Simulation summary

Q: What does MACE-MPA-0 (machine-learned potential) give for NiAu3 (P4/mmm) (remark: without LO-TO splitting)?
A: The highest optical phonon frequency at Γ is 181 cm-1.